Simulation summary

Cd5Se4Te (#119) by mBJ => hole mass (harmonic mean over directions) 0.440 m_e